## (111) surface of iridium with 25% of its fcc hollows occupied by oxygen in a 2×2 superstructure, surface Ir atom (bonded to 9 Ir, and to C and Al of the adsorbate; 1.0 Å below the adsorbate-free surface's top heavy atom) beside reacted AlEt3 (split into C4H10Al (on Ir and O) and C2H5 (on O)), θ = 0.98 nm⁻²
r2SCAN on r2SCAN+rVV10 geometries results
remark: other products may be lower
Bader atomic charge q(Ir) in the electronic ground state: -0.14 e
Q_Bader of Ir (final state, incl. core-hole charge): -0.27 e